Calculated properties

Within r2SCAN meta-GGA, an O atom (bonded to 1 In, 2 Ga and 1 Zn; to 2 In, 1 Ga and 1 Zn without the defect; 3.31 Å from the defect) at interstitial H (charge -1; as a hydroxyl; nearest metals Zn at 2.4 Å, Ga at 2.5 Å, In at 2.7 Å, In at 2.7 Å and In at 2.7 Å) in amorphous In-Ga-Zn oxide (In:Ga:Zn = 2:1:3) (remark: such values missed their lab check; a learned potential made the glass; metals trap two of the electrons, and in HSE06 such forms are almost never as stable as charge +1; includes a lasting rearrangement of the glass) is found to have a ¹⁷O QCC (C_Q) of 4.19 MHz and a ηQ of 0.42.
An O atom (bonded to 2 In and 2 Ga; 3.61 Å from the defect) at an O vacancy holding one H (charge +1; as H on metal; the missing O was bonded to 1 In and 2 Zn; nearest metals Zn at 1.8 Å, In at 2.2 Å, Zn at 2.3 Å, In at 2.8 Å and Ga at 3.1 Å) in non-crystalline InGaZnO4 formed by cooling at 270 kelvin per picosecond was studied in HSE06 on r2SCAN geometries (remark: such values missed their lab check; a learned potential made the glass; includes a lasting rearrangement of the glass), where its ¹⁷O QCC (C_Q) equals 1.81 MHz.
Within r2SCAN meta-GGA, an O atom (bonded to 4 Zn; 3.18 Å from the defect) at an O vacancy holding one H (charge +1; as H on metal; the missing O was bonded to 2 Ga and 1 Zn; nearest metals Zn at 1.9 Å, Ga at 1.9 Å, Ga at 1.9 Å, Ga at 3.2 Å and Ga at 3.4 Å) in amorphous phase of In-Ga-Zn-O with 1:1:4 cation stoichiometry (remark: such values missed their lab check; a learned potential made the glass) is found to have a ¹⁷O QCC (C_Q) of -2.89 MHz and a ηQ of 0.39.
Within r2SCAN meta-GGA, an O atom (bonded to 4 In; 2.61 Å from the defect) at an O vacancy holding two H (charge 0; as two H on metals; the missing O was bonded to 3 In and 1 Zn; nearest metals In at 2.0 Å, In at 2.2 Å, In at 2.3 Å, Zn at 3.1 Å and Ga at 3.6 Å) in amorphous phase of In-Ga-Zn-O with 2:1:1 cation stoichiometry (remark: such values missed their lab check; a learned potential made the glass; the sign means little, as η is near 1) is found to have a ¹⁷O QCC (C_Q) of 3.46 MHz and a ηQ of 0.90.
Within LAK on r2SCAN geometries, an O atom (bonded to 3 In and 1 Zn; 3.13 Å from the defect) at an O vacancy holding two H (charge +2; as one H on metal and a hydroxyl; the missing O was bonded to 2 In and 1 Ga; nearest metals In at 2.1 Å, In at 2.4 Å, Ga at 2.4 Å, Ga at 3.2 Å and Zn at 3.5 Å) in amorphous In-Ga-Zn oxide (In:Ga:Zn = 3:1:2) (remark: such values missed their lab check; a learned potential made the glass) is found to have a ¹⁷O QCC (C_Q) of 3.30 MHz.
An O atom (bonded to 2 In and 2 Zn; 3.28 Å from the defect) at interstitial H (charge -1; as H on metal; nearest metals Zn at 1.6 Å, Zn at 1.7 Å, In at 3.0 Å, Zn at 3.3 Å and In at 3.4 Å) in amorphous ternary oxide containing indium and zinc in a mole ratio of 2 to 1 was studied in r2SCAN meta-GGA (remark: such values missed their lab check; a learned potential made the glass; usually not the lowest form at this charge), where its ¹⁷O QCC (C_Q) equals 2.54 MHz and its ηQ equals 0.13.
Within HSE06 on r2SCAN geometries, an O atom (bonded to 3 Ga; 2.61 Å from the defect) at interstitial H (charge +1; as a hydroxyl; nearest metals Ga at 2.3 Å, Ga at 2.6 Å, Ga at 2.7 Å, Ga at 2.8 Å and Ga at 2.9 Å) in Ga2O3 in the amorphous phase (remark: such values missed their lab check; a learned potential made the glass; includes a lasting rearrangement of the glass) is found to have a ¹⁷O QCC (C_Q) of 5.90 MHz.
Within LAK on r2SCAN geometries, an O atom (bonded to 1 In, 1 Ga and 1 Zn; 2.81 Å from the defect) at an O vacancy holding one H (charge +1; as H on metal; the missing O was bonded to 2 In, 1 Ga and 1 Zn; nearest metals Ga at 1.9 Å, Zn at 2.5 Å, In at 2.7 Å, In at 3.1 Å and In at 3.6 Å) in amorphous In-Ga-Zn oxide (In:Ga:Zn = 3:2:1) (remark: such values missed their lab check; a learned potential made the glass) is found to have a ¹⁷O QCC (C_Q) of 5.30 MHz.